DFT results

Crystal  Case  Theory  Remark  Change in standard Gibbs free energy at 25 °C [kJ mol⁻¹]
aqueous conversion of [Ti(C5H8NO2)(OH)3(H2O)] (distorted octahedral, singlet, ligand bound by 1 amine N and 1 carboxyl O) to [Ti(C5H8NO2)(OH)3] (trigonal bipyramidal, singlet, ligand bound by 1 amine N and 1 carboxyl O)  balanced by liquid water; ligand, in any protonation state: L-prolinate  LC-ωPBE-D3(BJ)/SMD//B3LYP-D4 with no outer waters  not checked against measurements  6.1
aqueous conversion of [Ni(C6H15NO3)(H2O)2]²⁺ (octahedral, triplet, ligand bound by 3 alcohol OH and 1 amine N, protonated at coordinated alcohol O ×3) to [Ni(C6H15NO3)(H2O)3]²⁺ (octahedral, triplet, ligand bound by 2 alcohol OH and 1 amine N, protonated at alcohol O and coordinated alcohol O ×2)  balanced by liquid water; ligand, in any protonation state: triethanolamine  LC-ωPBE-D3(BJ)/SMD//B3LYP-D4 with no outer waters  not checked against measurements  13.7
aqueous conversion of [Cu(C7H3NO4)(H2O)2]⁻ (tetrahedral, singlet, ligand bound by 1 carboxyl O and 1 ring N) to [Cu(C7H3NO4)(H2O)]⁻ (square planar, singlet, ligand bound by 2 carboxyl O and 1 ring N)  balanced by liquid water; ligand, in any protonation state: dipicolinate  ωB97M-V/SMD//B3LYP-D4 with 12 explicit outer waters and a learned potential's vibrations  not checked against measurements; unsure by about 10 kJ/mol  16.0
the aqueous conversion of [MoO2(C2H2O3)(OH)(H2O)]⁻ (octahedral, singlet, ligand bound by 1 alcohol O and 1 carboxyl O) to [MoO2(C2H2O3)(OH)]⁻ (square pyramidal, singlet, ligand bound by 1 alcohol O and 1 carboxyl O)  balanced by liquid water; ligand, in any protonation state: glycolate  ωB97M-V/SMD//B3LYP-D4 with 12 explicit outer waters and a learned potential's vibrations  not checked against measurements; unsure by about 10 kJ/mol  6.0
the aqueous conversion of [WO2F2(OH)(H2O)]⁻ (distorted octahedral, singlet) to [WO2F2(OH)]⁻ (trigonal bipyramidal, singlet)  balanced by liquid water  ωB97M-V/SMD//B3LYP-D4 with no outer waters  not checked against measurements  4.6
aqueous conversion of [Pb(HO2)(H2O2)(OH)(H2O)] (seesaw, singlet, ligand bound by 1 O and 1 OH, protonated at O ×2 and coordinated O) to [Pb(HO2)2(H2O)] (trigonal pyramidal, singlet, ligand bound by 2 O, protonated at O ×2)  balanced by liquid water; ligand, in any protonation state: peroxide  ωB97M-V/SMD//B3LYP-D4 with 12 explicit outer waters and a learned potential's vibrations  not checked against measurements; unsure by about 10 kJ/mol  11.0
aqueous conversion of [SbF2(OH)(H2O)2] (distorted square pyramidal, singlet) to [SbF2(OH)(H2O)] (seesaw, singlet)  water in the balanced reaction taken as liquid  r2SCAN-D4/SMD//B3LYP-D4 with no outer waters  not checked against measurements  -9.3
the aqueous conversion of [Hf(NO2)(OH)3(H2O)2] (distorted octahedral, singlet, ligand bound by 1 O) to [Hf(NO2)(OH)3(H2O)] (octahedral, singlet, ligand bound by 2 O)  balanced by liquid water; ligand, in any protonation state: nitrite  ωB97M-V/SMD//B3LYP-D4 with no outer waters  not checked against measurements  4.3
the aqueous conversion of [Ru(C6H4O2)(H2O)4]⁺ (octahedral, doublet, ligand bound by 2 phenolic O) to [Ru(C6H5O2)(OH)(H2O)4]⁺ (octahedral, doublet, ligand bound by 1 phenolic O, protonated at phenolic O)  balanced by liquid water; ligand, in any protonation state: catecholate  LC-ωPBE-D3(BJ)/SMD//B3LYP-D4 with no outer waters  not checked against measurements  28.2
aqueous conversion of [Co(C3H2O4)(OH)(H2O)3]⁻ (octahedral, quartet, ligand bound by 2 carboxyl O) to [Co(C3H2O4)(OH)(H2O)]⁻ (tetrahedral, quartet, ligand bound by 2 carboxyl O)  balanced by liquid water; ligand, in any protonation state: malonate  r2SCAN-D4/SMD//B3LYP-D4 with no outer waters  not checked against measurements  -8.9
aqueous conversion of [CdF(OH)(H2O)3] (distorted trigonal bipyramidal, singlet) to [CdF(OH)(H2O)] (T-shaped, singlet)  water in the balanced reaction taken as liquid  LC-ωPBE-D3(BJ)/SMD//B3LYP-D4 with no outer waters  not checked against measurements; a structure keeps a stray imaginary mode  5.6
aqueous conversion of [Sn(C3H4N2)(OH)(H2O)2]⁺ (distorted seesaw, singlet, ligand bound by 1 ring N, protonated at ring N) to [Sn(C3H4N2)(OH)(H2O)]⁺ (trigonal pyramidal, singlet, ligand bound by 1 ring N, protonated at ring N)  balanced by liquid water; ligand, in any protonation state: pyrazole  ωB97M-V/SMD//B3LYP-D4 with no outer waters  not checked against measurements  -4.3
aqueous conversion of [RuO3(OH)(H2O)]⁻ (trigonal bipyramidal, triplet) to [RuO2(OH)3]⁻ (trigonal bipyramidal, triplet)  water in the balanced reaction taken as liquid  LC-ωPBE-D3(BJ)/SMD//B3LYP-D4 with no outer waters  not checked against measurements  1.9
aqueous conversion of [In(N2H5)(OH)(H2O)4]³⁺ (octahedral, singlet, ligand bound by 1 amine N, protonated at amine N) to [In(N2H4)(H2O)6]³⁺ (pentagonal bipyramidal, singlet, ligand bound by 1 amine N)  balanced by liquid water; ligand, in any protonation state: hydrazine  r2SCAN-D4/SMD//B3LYP-D4 with no outer waters  not checked against measurements  14.1
aqueous conversion of [Zn(C3H10N2)(H2O)4]²⁺ (octahedral, singlet, ligand bound by 2 amine N) to [Zn(C3H10N2)(H2O)3]²⁺ (square pyramidal, singlet, ligand bound by 2 amine N)  balanced by liquid water; ligand, in any protonation state: 1,3-diaminopropane  ωB97M-V/SMD//B3LYP-D4 with 12 explicit outer waters and a learned potential's vibrations  not checked against measurements; unsure by about 10 kJ/mol  7.0
aqueous conversion of [Ga(C3H6NO3)(H2O)4]²⁺ (octahedral, singlet, ligand bound by 1 amine N and 1 carboxyl O, protonated at alcohol O) to [Ga(C3H7NO3)(OH)(H2O)4]²⁺ (octahedral, singlet, ligand bound by 1 carboxyl O, protonated at alcohol O and amine N)  balanced by liquid water; ligand, in any protonation state: L-serinate  ωB97M-V/SMD//B3LYP-D4 with 12 explicit outer waters and a learned potential's vibrations  not checked against measurements; unsure by about 10 kJ/mol  13.0
aqueous conversion of [CeF(OH)(H2O)5]⁺ (distorted capped trigonal prismatic, doublet) to [CeF(OH)(H2O)3]⁺ (trigonal bipyramidal, doublet)  water in the balanced reaction taken as liquid  r2SCAN-D4/SMD//B3LYP-D4 with no outer waters  not checked against measurements; Ce's f orbital was held fixed, which can move it by several kJ/mol  -3.2
the aqueous conversion of [Hf(HO2)2(O2)(OH)2]²⁻ (distorted pentagonal bipyramidal, singlet, ligand bound by 4 O and 1 OH, protonated at O and coordinated O) to [Hf(HO2)3(OH)3]²⁻ (pentagonal bipyramidal, singlet, ligand bound by 3 O and 1 OH, protonated at O ×2 and coordinated O)  balanced by liquid water; ligand, in any protonation state: peroxide  LC-ωPBE-D3(BJ)/SMD//B3LYP-D4 with no outer waters  not checked against measurements  15.2
aqueous conversion of [In(C3H2O4)(OH)(H2O)3] (octahedral, singlet, ligand bound by 2 carboxyl O) to [In(C3H2O4)(OH)(H2O)4] (octahedral, singlet, ligand bound by 1 carboxyl O)  balanced by liquid water; ligand, in any protonation state: malonate  r2SCAN-D4/SMD//B3LYP-D4 with no outer waters  not checked against measurements  23.5
aqueous conversion of [In(C5H7NO4)(H2O)3]⁺ (distorted octahedral, singlet, ligand bound by 1 amine N and 2 carboxyl O) to [In(C5H8NO4)(OH)(H2O)3]⁺ (trigonal bipyramidal, singlet, ligand bound by 1 carboxyl O, protonated at amine N)  balanced by liquid water; ligand, in any protonation state: L-glutamate  PBE0-D3(BJ)/SMD//B3LYP-D4 with no outer waters  not checked against measurements  15.0
aqueous conversion of [Cr(HO2)2(OH)(H2O)3] (octahedral, quartet, ligand bound by 2 O, protonated at O ×2) to [Cr(HO2)(O2)(H2O)3] (octahedral, quartet, ligand bound by 3 O, protonated at O)  balanced by liquid water; ligand, in any protonation state: peroxide  PBE0-D3(BJ)/SMD//B3LYP-D4 with no outer waters  not checked against measurements  7.1
aqueous conversion of [Fe(C6H4O2)2(H2O)2]⁻ (distorted octahedral, sextet, ligand bound by 4 phenolic O) to [Fe(C6H4O2)2(H2O)]⁻ (trigonal bipyramidal, sextet, ligand bound by 4 phenolic O)  balanced by liquid water; ligand, in any protonation state: catecholate  LC-ωPBE-D3(BJ)/SMD//B3LYP-D4 with no outer waters  not checked against measurements  1.1
aqueous conversion of [Co(C6H5O7)(OH)(H2O)2]²⁻ (distorted octahedral, quartet, ligand bound by 1 alcohol OH and 2 carboxyl O, protonated at coordinated alcohol O) to [Co(C6H5O7)(OH)]²⁻ (tetrahedral, quartet, ligand bound by 1 alcohol OH and 2 carboxyl O, protonated at coordinated alcohol O)  balanced by liquid water; ligand, in any protonation state: citrate  ωB97M-V/SMD//B3LYP-D4 with no outer waters  not checked against measurements  10.9
aqueous conversion of [Fe(C2O4)(H2O)4] (octahedral, quintet, ligand bound by 2 carboxyl O) to [Fe(C2O4)(H2O)3] (trigonal bipyramidal, quintet, ligand bound by 2 carboxyl O)  balanced by liquid water; ligand, in any protonation state: oxalate  LC-ωPBE-D3(BJ)/SMD//B3LYP-D4 with no outer waters  not checked against measurements  7.4
aqueous conversion of [Si(C2O4)2(H2O)2] (octahedral, singlet, ligand bound by 4 carboxyl O) to [Si(C2HO4)(C2O4)(OH)(H2O)2] (octahedral, singlet, ligand bound by 3 carboxyl O, protonated at carboxyl O)  balanced by liquid water; ligand, in any protonation state: oxalate  ωB97M-V/SMD//B3LYP-D4 with 12 explicit outer waters and a learned potential's vibrations  not checked against measurements; unsure by about 10 kJ/mol  27.0
aqueous conversion of [Ba(C2H3O2)(H2O)7]⁺ (distorted dodecahedral, singlet, ligand bound by 1 carboxyl O) to [Ba(C2H3O2)(H2O)5]⁺ (pentagonal bipyramidal, singlet, ligand bound by 2 carboxyl O)  balanced by liquid water; ligand, in any protonation state: acetate  r2SCAN-D4/SMD//B3LYP-D4 with no outer waters  not checked against measurements  1.7
aqueous conversion of C5H8O2 (singlet, protonated at C) to C5H8O2 (singlet, closed by a hydrogen bond from an acidic OH to another of its oxygens, protonated at carbonyl O)  ligand, in any protonation state: acetylacetonate  ωB97M-V/SMD//B3LYP-D4 with 12 explicit outer waters and a learned potential's vibrations  not checked against measurements; unsure by about 10 kJ/mol  12.0
aqueous conversion of [In(C2H3N)(H2O)5]³⁺ (octahedral, singlet, ligand bound by 1 N) to [In(C2H3N)(H2O)6]³⁺ (capped trigonal prismatic, singlet, ligand bound by 1 N)  balanced by liquid water; ligand, in any protonation state: acetonitrile  ωB97M-V/SMD//B3LYP-D4 with 12 explicit outer waters and a learned potential's vibrations  not checked against measurements; unsure by about 10 kJ/mol  3.0
the aqueous conversion of [Ce(C3H2O4)(OH)(H2O)6] (dodecahedral, doublet, ligand bound by 1 carboxyl O) to [Ce(C3H2O4)(OH)(H2O)4] (capped octahedral, doublet, ligand bound by 2 carboxyl O)  balanced by liquid water; ligand, in any protonation state: malonate  PBE0-D3(BJ)/SMD//B3LYP-D4 with no outer waters  not checked against measurements  -15.7
the aqueous conversion of [SnCl(OH)3(H2O)2] (distorted octahedral, singlet) to [SnCl(OH)3(H2O)] (trigonal bipyramidal, singlet)  balanced by liquid water  r2SCAN-D4/SMD//B3LYP-D4 with no outer waters  not checked against measurements  7.8
aqueous conversion of [TiO(SO4)(H2O)4] (distorted octahedral, singlet, ligand bound by 1 sulfuryl O) to [Ti(SO4)(OH)2(H2O)3] (octahedral, singlet, ligand bound by 1 sulfuryl O)  balanced by liquid water; ligand, in any protonation state: sulfate  ωB97M-V/SMD//B3LYP-D4 with no outer waters  not checked against measurements  0.4
aqueous conversion of [Zn(C3H2O4)2(H2O)]²⁻ (trigonal bipyramidal, singlet, ligand bound by 4 carboxyl O) to [Zn(C3H2O4)2(H2O)2]²⁻ (trigonal bipyramidal, singlet, ligand bound by 3 carboxyl O)  balanced by liquid water; ligand, in any protonation state: malonate  PBE0-D3(BJ)/SMD//B3LYP-D4 with no outer waters  not checked against measurements  15.0